Computed values

compound	symmetry	system	theory	remark	result
Ba2PbGeF12	C2/m	-4.5% uniaxial strain along [010]	PBEsol	-	first-shell Ge bond distance (max.) 1.820 Å; strain averaged over the two transverse directions 2.206 %
monoclinic Ge7Si	C2/m	under biaxial strain of +0.5% in the (001) plane	PBEsol	-	first-shell Ge bond distance (max.) 2.475 Å; lattice strain Δd/d_0 of the (001) planes -0.234 %
Ni4SiGe3	Pm	-1% uniaxial strain along [010]	r2SCAN	-	first-shell Ge bond distance (max.) 2.791 Å; strain averaged over the two transverse directions 0.365 %
monoclinic Ge2Sb2Te5	Cm	under biaxial strain of -2% in the (001) plane	PBEsol	-	first-shell Ge bond distance (max.) 3.203 Å; lattice strain Δd/d_0 of the (001) planes 0.937 %
monoclinic Pd3Zn3SnGe	Pm	under biaxial strain of +1.2% in the (001) plane	PBEsol	-	first-shell Ge bond distance (max.) 2.942 Å; lattice strain Δd/d_0 of the (001) planes -1.665 %
Sn4Ge2HfSiO16	Fmmm	-	r2SCAN	-	first-shell Ge bond distance (max.) 2.019 Å
orthorhombic Pt2NiGe2	Amm2	5 GPa	PBE	-	first-shell Ge bond distance (max.) 2.709 Å; volume change -3.073 %
monoclinic GeSi3O8	C2/m	under biaxial strain of +1% in the (100) plane	PBEsol	-	first-shell Ge bond distance (max.) 1.901 Å; lattice strain Δd/d_0 of the (100) planes -0.942 %
monoclinic Ge3Si3N8	Pm	under biaxial strain of +3% in the (100) plane	PBE	-	first-shell Ge bond distance (max.) 1.902 Å; lattice strain Δd/d_0 of the (100) planes -2.408 %
orthorhombic SiGe	Imm2	-0.8% [100] uniaxial strain	PBEsol	-	first-shell Ge bond distance (max.) 2.430 Å; strain averaged over the two transverse directions 0.160 %
orthorhombic BaGe	Cmcm	+1% [100] uniaxial strain	PBE	-	first-shell Ge bond distance (max.) 2.680 Å; strain averaged over the two transverse directions -0.306 %
monoclinic Sc2GeSiO7	Cm	under biaxial strain of -1.5% in the (001) plane	PBEsol	-	first-shell Ge bond distance (max.) 1.759 Å; lattice strain Δd/d_0 of the (001) planes 1.551 %
Ge2Ga2Te5	R3m	-0.75% biaxial strain in the (0001) plane	rev-vdW-DF2	doubtful: the result may have an error that comes from the set-up or the analysis	first-shell Ge bond distance (max.) 3.117 Å
orthorhombic Sn3GeO8	Immm	under biaxial strain of +0.5% in the (100) plane	r2SCAN	-	first-shell Ge bond distance (max.) 1.978 Å; lattice strain Δd/d_0 of the (100) planes -0.331 %
Sn3GeO4	Cm	at 1 GPa	rVV10	-	first-shell Ge bond distance (max.) 1.977 Å; volume change -3.497 %
Ti2NbGe6	C222	-	r2SCAN	-	first-shell Ge bond distance (max.) 2.900 Å
orthorhombic FeNiGe2	Pmc21	under biaxial strain of -0.75% in the (001) plane	PBE	-	first-shell Ge bond distance (max.) 2.818 Å; lattice strain Δd/d_0 of the (001) planes 0.818 %
orthorhombic PtNiGe2	Pmc21	-1.2% [010] uniaxial strain	PBEsol	-	first-shell Ge bond distance (max.) 2.912 Å; strain averaged over the two transverse directions 0.401 %
orthorhombic Si3C2Ge	Pmm2	under biaxial strain of -0.8% in the (010) plane	PBEsol	doubtful: the k-mesh, or the interpolation on it, may be too coarse	first-shell Ge bond distance (max.) 2.393 Å; lattice strain Δd/d_0 of the (010) planes 0.506 %
orthorhombic SnGeSe2	Pmn21	-	rev-vdW-DF2	-	first-shell Ge bond distance (max.) 2.638 Å
SnGeN2	Ima2	-2.25% biaxial strain in the (001) plane	r2SCAN	-	first-shell Ge bond distance (max.) 1.883 Å; lattice strain Δd/d_0 of the (001) planes 0.969 %
monoclinic Ge2BiSb3Te8	Cm	-2.4% [100] uniaxial strain	PBEsol	-	first-shell Ge bond distance (max.) 3.431 Å; strain averaged over the two transverse directions 0.643 %
orthorhombic Ti5Nb5Ge6	Amm2	-	PBEsol	-	first-shell Ge bond distance (max.) 3.160 Å
monoclinic Sn2GeSi3N8	Pm	under biaxial strain of -3% in the (001) plane	PBEsol	-	first-shell Ge bond distance (max.) 1.843 Å; lattice strain Δd/d_0 of the (001) planes 2.284 %
W3GeSi5	Imm2	+0.8% biaxial strain in the (001) plane	PBE	-	first-shell Ge bond distance (max.) 2.705 Å; lattice strain Δd/d_0 of the (001) planes -0.275 %
Ge2STe	Pm	-1% biaxial strain in the (001) plane	PBEsol	-	first-shell Ge bond distance (max.) 2.540 Å; lattice strain Δd/d_0 of the (001) planes 0.107 %
orthorhombic CoNiGeSi	Pmc21	-2% [001] uniaxial strain	PBEsol	-	first-shell Ge bond distance (max.) 2.700 Å; strain averaged over the two transverse directions 0.999 %
Pt4GeSi3	Pm	+2.4% uniaxial strain along [100]	PBEsol	-	first-shell Ge bond distance (max.) 2.928 Å; strain averaged over the two transverse directions -0.809 %
orthorhombic GeSi2O6	C222	under biaxial strain of +0.75% in the (001) plane	PBE	-	first-shell Ge bond distance (max.) 1.746 Å; lattice strain Δd/d_0 of the (001) planes -0.931 %
CuCo2Ge2	Pmma	+0.8% biaxial strain in the (100) plane	PBE	-	first-shell Ge bond distance (max.) 2.667 Å; lattice strain Δd/d_0 of the (100) planes -0.537 %
CdGeAs2	Amm2	-	PBE	-	first-shell Ge bond distance (max.) 2.707 Å
monoclinic PbGe5	C2/m	+1.5% [100] uniaxial strain	PBE	-	first-shell Ge bond distance (max.) 2.722 Å; strain averaged over the two transverse directions -0.363 %